| formula | system | theory | remark | result |
|---|---|---|---|---|
| fragmentation of surface-bound AlH(CH3)2 into AlH(CH3) and CH3 adsorbates on Al-terminated θ-CuAl2(001) after preadsorption of 6.8 × 10¹⁴ CH3/cm² | 1.46 nm² cell | harmonic transition-state theory on RPBE//rev-vdW-DF2 | the surface itself rearranges; the layer rearranges into a higher form than its reference, and a lower one may exist; the saddle has no imaginary mode on a rigid slab | common logarithm of the rate constant of the back reaction in s⁻¹ per site, at 300 °C and unit coverages 9.6 |
| the reaction SiCl4* → SiCl3* + Cl* on Si-terminated C54-TiSi2(111) | - | harmonic transition-state theory on RPBE//rev-vdW-DF2 | - | common logarithm of the rate constant of the back reaction in s⁻¹ per site, at 300 °C and unit coverages 2.3; log10 of the reaction probability per incident gas molecule at 300 °C -13.5 |
| the reaction MoCl5* + B* → MoCl4* + BCl* on Mo(110) precovered with 23.2 B per nm² | 1.12 nm² cell | harmonic transition-state theory on RPBE//rev-vdW-DF2 | an adsorbed state may be short-lived; the barrier may be too low, as DFT didn't follow the whole path; DFT didn't follow the whole path | common logarithm of the rate constant of the back reaction in s⁻¹ per site, at 300 °C and unit coverages -11.9 |
| dissociation of adsorbed AlH(CH3)Cl into adsorbed AlH(CH3) and Cl on the Al/Rh-terminated RhAl(110) surface | - | harmonic transition-state theory on rev-vdW-DF2 | this method missed its lab check on barriers; a bond is so stretched that an adsorbate may be little more than its pieces | common logarithm of the rate constant of the back reaction in s⁻¹ per site, at 300 °C and unit coverages 11.9 |
| the reaction cyclo[CH2CH2CH2CHCH]* → cyclo[CH2CH2CHCHCH]* + H* on Al-terminated γ-TiAl(110) | - | harmonic transition-state theory on RPBE//rev-vdW-DF2 | - | common logarithm of the rate constant of the back reaction in s⁻¹ per site, at 300 °C and unit coverages 2.9; log10 of the reaction probability per incident gas molecule at 300 °C -16.3 |
| the reaction chain-C6* → 2 CCC* on Si-terminated tetragonal MoSi2(112) | chain-C6: a chain of bare carbon atoms | harmonic transition-state theory on rev-vdW-DF2 | this method missed its lab check on barriers; the surface itself rearranges | common logarithm of the rate constant of the back reaction in s⁻¹ per site, at 300 °C and unit coverages -5.6 |
| the reaction H2O2* → OOH* + H* on W(110) | - | harmonic transition-state theory on optB88-vdW//rev-vdW-DF2 | the same calculation in rev-vdW-DF2 missed its lab check on barriers; probably too high; only an estimate, as no saddle converged; a reactant or product has no intact minimum | common logarithm of the rate constant of the back reaction in s⁻¹ per site, at 300 °C and unit coverages 10.9 |
| elementary step CHCHC* → CHC* + CH* on Si-terminated PtSi(011) (b < a < c setting) | - | harmonic transition-state theory on rev-vdW-DF2 | this method missed its lab check on barriers; the surface itself rearranges | common logarithm of the rate constant of the back reaction in s⁻¹ per site, at 300 °C and unit coverages 1.0 |
| the reaction CH3C(CH)OH* → CH3C(C)OH* + H* on Ir(111) | - | harmonic transition-state theory on rev-vdW-DF2 | this method missed its lab check on barriers | common logarithm of the rate constant of the back reaction in s⁻¹ per site, at 300 °C and unit coverages 5.8 |
| step NH2* + O* → NH* + OH* on Mo3Si(110) with Si termination | - | harmonic transition-state theory on optB88-vdW//rev-vdW-DF2 | the same calculation in rev-vdW-DF2 missed its lab check on barriers | common logarithm of the rate constant of the back reaction in s⁻¹ per site, at 300 °C and unit coverages 9.4 |
| dissociation of adsorbed SiCl2CH2CHCH2 into adsorbed SiClCH2CHCH2 and Cl on the Ni/Si-terminated NiSi(111) surface | - | harmonic transition-state theory on r2SCAN+rVV10//rev-vdW-DF2 | the same calculation in rev-vdW-DF2 missed its lab check on barriers; the surface itself rearranges | common logarithm of the rate constant of the back reaction in s⁻¹ per site, at 300 °C and unit coverages 6.0 |
| reaction Ru(PhEt)(chd)* → Ru(PhEt)* + chd* on Ru(0001) | PhEt: ethylbenzene, chd: 1,3-cyclohexadiene | harmonic transition-state theory on RPBE//rev-vdW-DF2 | the path may rise further; only an estimate, as no saddle converged | common logarithm of the rate constant of the back reaction in s⁻¹ per site, at 300 °C and unit coverages -17.6; log10 of the reaction probability per incident gas molecule at 300 °C -22.4 |